Computed values

| Formula | Space group | System | Theory | Remark | Result |
|---|---|---|---|---|---|
| In<sub>4</sub>Au<sub>3</sub>Ni<sub>5</sub> | No. 156 | - | r2SCAN | - | calculated band gap 0.00 eV |
| In7Sn5 | Pmm2 | - | vdW-DF3-opt1 | doubtful: it includes the strain energy of another functional's geometry | energy of formation 0.00 eV per atom |
| ordered HfPtSe<sub>2.5</sub>Te<sub>1.5</sub> | No. 6 | - | rev-vdW-DF2 | - | energy of formation -0.69 eV per atom |
| MgK<sub>2</sub>Cl<sub>2</sub>I<sub>2</sub> | No. 139 | under an applied pressure of 1.5 GPa | HSE06 | - | onset of strong absorption (10 per μm) 6.140 eV; reflectance at 589 nm 8.204 %; refractive index at 589 nm 1.803; extinction coefficient at 589 nm 0.000; refractive index at 193 nm 2.388; extinction coefficient at 193 nm 0.198 |
| C<sub>17</sub>Fe<sub>5</sub>PtO<sub>16</sub> | No. 2 | - | BEEF-vdW | - | calculated band gap 1.68 eV |
| SnZnNa<sub>2</sub>Te<sub>4</sub> | No. 82 | - | r2SCAN | - | energy of formation -0.65 eV per atom |
| HfLu<sub>2</sub>MgO<sub>6</sub> | No. 146 | - | r2SCAN | - | calculated band gap 5.21 eV |
| ZnMg<sub>2</sub>BN<sub>3</sub> | No. 194 | - | PBEsol | - | volume 12.1 Å³ per atom |
| Ru<sub>3</sub>Si<sub>2</sub>B<sub>2</sub> | No. 65 | - | HSE06 | without LO-TO splitting | top optical phonon 1257 cm⁻¹ |
| Al<sub>5</sub>Ir<sub>4</sub>Mn | No. 123 | lattice fixed to that of MnCo<sub>4</sub>Al<sub>5</sub> | PBEsol | - | density of states within about 0.2 eV of the Fermi level 0.264 states/eV per atom; spin polarisation near the Fermi level -56.40 %; largest spin moment on one atom 1.154 μB; magnetocrystalline anisotropy (positive for an easy axis) 0.002 meV/atom; magnetocrystalline anisotropy per volume (positive for an easy axis) 0.034 MJ/m³; orbital moment of the most magnetic element 0.042 μB |
| AlInAuCuTe<sub>4</sub> | No. 82 | +0.8% biaxial strain parallel to (110) | r2SCAN | - | calculated smallest direct gap 0.242 eV |
| SnNiAuAg | No. 156 | - | r2SCAN | - | lattice constant a 3.173 Å; lattice constant c 8.089 Å; density 11.36 g/cm³; mean distance to the nearest neighbour 2.640 Å; shortest distance from Sn to its first shell of neighbours 2.519 Å; longest distance from Sn to its first shell of neighbours 2.519 Å |
| Ru<sub>4</sub>OsCrTa<sub>6</sub> | No. 71 | under an applied pressure of 3 GPa | HSE06 | - | density of states within about 0.4 eV of the Fermi level 0.620 states/eV per atom |
| Al<sub>2</sub>Ga<sub>4</sub>As<sub>3</sub>Sb<sub>3</sub> | No. 156 | +1.5% biaxial strain parallel to (0001) | HSE06 | - | calculated band gap 0.26 eV |
| keatite (silicon dioxide) | - | -1.5% [110] uniaxial strain | PBEsol | doubtful | hole mass (harmonic mean over directions) 2.867 m_e |
| W<sub>4</sub>MoNbCN<sub>5</sub> | No. 6 | - | HSE06 | - | calculated band gap 0.00 eV |